DFT results

- α-cristobalite SiO2(101) slab with a surface F density of 4.9 atoms/nm², N atom (bonded to 2 H and N, and to Si of the surface) of intact adsorbed N2H4, coverage 0.61 per nm²: r2SCAN ΔSCF on r2SCAN+rVV10 geometries (remark: not checked against measurements) BE(N 1s) − BE(N 1s, N bonded to 2 H and N in N2H4 gas) 2.06 eV, initial-state N 1s CLS vs. N with 2 H and one N as nearest neighbors in N2H4 vapor 3.23 eV, core-hole screening contribution to the N 1s binding energy shift with respect to N bound to 2 H and another N in gaseous N2H4 -1.17 eV
- amorphous HfO2 with 6.7 OH groups/nm², N atom (bonded to 2 H and C, and to Hf of the surface) of intact adsorbed MeNH2, coverage 0.84 per nm²: r2SCAN ΔSCF on r2SCAN+rVV10 geometries (remark: not checked against measurements; one small patch, and a learned potential made the glass) core-level N 1s binding-energy shift (relative to N bonded to 2 H and C in gaseous MeNH2) -0.19 eV, initial-state part of the N 1s shift (relative to N bonded to 2 H and C in gaseous MeNH2) 1.51 eV, final-state (screening) part of the N 1s shift (relative to N bonded to 2 H and C in gaseous MeNH2) -1.70 eV